DFT results

With rev-vdW-DF2, we obtain for the band of the antisymmetric Si-O stretch of OH bonded to Si (mixed with the bend of OH bonded to Si; motion of the slab's own bonds; one mode per cell) at the reacting site before the step O-H* + SiMe3Cl → O-SiMe3* + HCl on amorphous SiO₂ with a surface OH density of 4.1 nm⁻² (cell area 1.5 nm²) (remark: one small patch, and a learned potential made the glass) a mean length of the stretching bonds of 1.624 Å. Calculations on the band of the Si-H stretch of SiH2 bonded to two Si (the higher in wavenumber of 2 such; one mode per cell) at the reacting site before the step H* + H* → H2(g) (with one atom from each of two neighbouring top atoms that aren't dimerised (SiH-H and GeH-H); each site atom also has an outer H) on H-terminated Si(001)-(2×1) (cell area 2.4 nm²) with r2SCAN+rVV10 yield a mean length of the stretching bonds of 1.486 Å and a Cartesian force constant between the bond's two atoms (along the bond) of 16.4 eV/Å².